{"formula": "Ni₂PdPtMn₂", "sg": "#123", "xc": "r2SCAN meta-GGA", "density of states within about 0.2 eV of the Fermi level [states/eV per atom]": 0.558, "spin polarisation near the Fermi level [%]": -44.01, "largest spin moment on one atom [μB]": 3.963, "orbital moment of the most magnetic element [μB]": 0.010}